DFT results

With r²SCAN+rVV10, we obtain for a shorted capacitor of polar (Pca21) Hf0.5Zr0.5O2 (001) between Ti-ended TiN(111) electrodes (8 cation planes thick, ordered alloy, rock-salt TiN strained to fit the film, abrupt single-domain model, polarization counted from cubic fluorite, with Y in place of all the outermost cations and 1/2 O removed for each outermost cation at its top interface, polarized toward the top interface, planes counted from the interface that the polarization points away from) (remark: not checked against measurements) a DOS at the Fermi level in cation layer 1 of 0.23 per eV per cation, a DOS at the Fermi level in cation layer 2 of 0.013 per eV per cation, a DOS at the Fermi level in cation layer 3 of 0.0019 per eV per cation, a DOS at the Fermi level in cation layer 4 of 0.00022 per eV per cation, a DOS at the Fermi level in cation layer 5 of 0.00039 per eV per cation and a DOS at the Fermi level in cation layer 6 of 0.0035 per eV per cation.

With r²SCAN+rVV10, we obtain for a ferroelectric Pca2_1 Hf0.5Zr0.5O2(001) film sandwiched between W(110) electrodes under short-circuit conditions (8 cation planes thick, ordered alloy, bcc W strained to fit the film, abrupt single-domain model, polarization counted from cubic fluorite, with Mg in place of all the outermost cations and 1 O removed for each outermost cation at its top interface, polarized away from the top interface, planes counted from the interface that the polarization points away from) (remark: not checked against measurements; the film became distorted at an interface) a DOS at the Fermi level in cation layer 1 of 0.014 per eV per cation, a DOS at the Fermi level in cation layer 2 of 0.0046 per eV per cation, a DOS at the Fermi level in cation layer 3 of 0.00045 per eV per cation, a DOS at the Fermi level in cation layer 4 of 4.3e-05 per eV per cation, a DOS at the Fermi level in cation layer 5 of 5.2e-05 per eV per cation and a DOS at the Fermi level in cation layer 6 of 0.00065 per eV per cation.

With r²SCAN+rVV10, we obtain for a shorted capacitor of tetragonal (P42/nmc) ZrO2 (100) between Ni(001) electrodes (8 cation planes thick, clamped to the polar phase's lattice, pseudocubic indices, fourfold axis in the plane along the polar phase's long axis, fcc Ni strained to fit the film, abrupt single-domain model, planes counted from an interface, mean of both sides) (remark: not checked against measurements) a DOS at the Fermi level in cation layer 1 of 0.064 per eV per cation, a DOS at the Fermi level in cation layer 2 of 0.0054 per eV per cation, a DOS at the Fermi level in cation layer 3 of 0.000575 per eV per cation and a DOS at the Fermi level in cation layer 4 of 8.65e-05 per eV per cation.

Calculations on a metal-ferroelectric-metal stack of (001)-oriented P4mm PbZr0.5Ti0.5O3 and V(001) electrodes at zero bias (17 cation planes thick, ending in (Zr,Ti)O2, ordered alloy, bcc V strained to fit the film, abrupt single-domain model, planes counted from the interface that the polarization points away from) with r²SCAN+rVV10 (remark: not checked against measurements; the electrode is strained by up to 5.3%) yield a DOS at the Fermi level in cation layer 1 of 0.19 per eV per cation, a DOS at the Fermi level in cation layer 2 of 0.0043 per eV per cation, a DOS at the Fermi level in cation layer 3 of 0.026 per eV per cation, a DOS at the Fermi level in cation layer 4 of 0.00099 per eV per cation, a DOS at the Fermi level in cation layer 5 of 0.030 per eV per cation and a DOS at the Fermi level in cation layer 6 of 0.0015 per eV per cation.

With r²SCAN+rVV10, we obtain for a shorted capacitor of wurtzite Al0.67Sc0.33N (0001) between Pt(111) electrodes (8 cation planes thick, ordered alloy with zigzag chains of the rarer cation, fcc Pt strained to fit the film, abrupt single-domain model, with Ti in place of the metal of the electrode's first plane at its top interface, polarized away from the top interface, planes counted from the interface that the polarization points away from) (remark: not checked against measurements; an electrode reconstructed) a DOS at the Fermi level in cation layer 1 of 0.13 per eV per cation, a DOS at the Fermi level in cation layer 2 of 0.011 per eV per cation, a DOS at the Fermi level in cation layer 3 of 0.0015 per eV per cation, a DOS at the Fermi level in cation layer 4 of 0.00015 per eV per cation, a DOS at the Fermi level in cation layer 5 of 0.00023 per eV per cation and a DOS at the Fermi level in cation layer 6 of 0.00056 per eV per cation.

With r²SCAN+rVV10, we obtain for a ferroelectric Pca2_1 Hf0.5Zr0.5O2(111) film sandwiched between Ru(0001) electrodes under short-circuit conditions (6 cation planes thick, ordered alloy, hcp Ru strained to fit the film, abrupt single-domain model, polarization counted from cubic fluorite, with Zn in place of all the outermost cations and 1 O removed for each outermost cation at its top interface, polarized toward the top interface, planes counted from the interface that the polarization points away from) (remark: not checked against measurements) a DOS at the Fermi level in cation layer 1 of 0.085 per eV per cation, a DOS at the Fermi level in cation layer 2 of 0.0048 per eV per cation, a DOS at the Fermi level in cation layer 3 of 0.00023 per eV per cation, a DOS at the Fermi level in cation layer 4 of 0.00057 per eV per cation, a DOS at the Fermi level in cation layer 5 of 0.010 per eV per cation and a DOS at the Fermi level in cation layer 6 of 0.088 per eV per cation.

Calculations on (001)-oriented polar orthorhombic Hf0.5Zr0.5O2 (space group Pca2_1) between short-circuited oxygen-terminated IrO2(100) electrodes (8 cation planes thick, ordered alloy, rutile IrO2 strained to fit the film, abrupt single-domain model, polarization counted from cubic fluorite, with 1/2 N added for each outermost cation at its top interface, polarized toward the top interface, planes counted from the interface that the polarization points away from) with r²SCAN+rVV10 (remark: not checked against measurements) yield a DOS at the Fermi level in cation layer 1 of 0.056 per eV per cation, a DOS at the Fermi level in cation layer 2 of 0.0041 per eV per cation, a DOS at the Fermi level in cation layer 3 of 0.00048 per eV per cation, a DOS at the Fermi level in cation layer 4 of 3e-05 per eV per cation, a DOS at the Fermi level in cation layer 5 of 2.2e-05 per eV per cation and a DOS at the Fermi level in cation layer 6 of 0.00029 per eV per cation.

Calculations on the Ru(0001)/w-Al0.67Sc0.33N(0001)/Ru(0001) junction in short circuit (8 cation planes thick, ordered alloy with zigzag chains of the rarer cation, hcp Ru strained to fit the film, abrupt single-domain model, with 2/3 N added for each outermost cation at its top interface, polarized away from the top interface, planes counted from the interface that the polarization points away from) with r²SCAN+rVV10 (remark: not checked against measurements) yield a DOS at the Fermi level in cation layer 1 of 0.025 per eV per cation, a DOS at the Fermi level in cation layer 2 of 0.0043 per eV per cation, a DOS at the Fermi level in cation layer 3 of 0.00044 per eV per cation, a DOS at the Fermi level in cation layer 4 of 0.00019 per eV per cation, a DOS at the Fermi level in cation layer 5 of 0.00048 per eV per cation and a DOS at the Fermi level in cation layer 6 of 0.0018 per eV per cation.

Calculations on a shorted MIM capacitor with a wurtzite Zn0.67Mg0.33O(0001) dielectric and Cu(111) electrodes (8 cation layers thick, ordered alloy with zigzag minority-cation chains, fcc Cu strained to match the film, abrupt interfaces, single domain, layers numbered from the interface the polarization points away from) with r²SCAN+rVV10 (remark: not checked against measurements) yield a DOS at the Fermi level in cation layer 1 of 0.013 per eV per cation, a DOS at the Fermi level in cation layer 2 of 0.0012 per eV per cation, a DOS at the Fermi level in cation layer 3 of 0.00010 per eV per cation, a DOS at the Fermi level in cation layer 4 of 1.7e-05 per eV per cation, a DOS at the Fermi level in cation layer 5 of 4.6e-05 per eV per cation and a DOS at the Fermi level in cation layer 6 of 0.00066 per eV per cation.

Calculations on a ferroelectric Pca2_1 ZrO2(001) film sandwiched between W(110) electrodes under short-circuit conditions (8 cation planes thick, bcc W strained to fit the film, abrupt single-domain model, polarization counted from cubic fluorite, with 1/2 O removed and 1/2 N added for each outermost cation at its top interface, polarized away from the top interface, planes counted from the interface that the polarization points away from) with r²SCAN+rVV10 (remark: not checked against measurements) yield a DOS at the Fermi level in cation layer 1 of 0.091 per eV per cation, a DOS at the Fermi level in cation layer 2 of 0.0051 per eV per cation, a DOS at the Fermi level in cation layer 3 of 0.00028 per eV per cation, a DOS at the Fermi level in cation layer 4 of 2.3e-05 per eV per cation, a DOS at the Fermi level in cation layer 5 of 4.4e-05 per eV per cation and a DOS at the Fermi level in cation layer 6 of 0.00051 per eV per cation.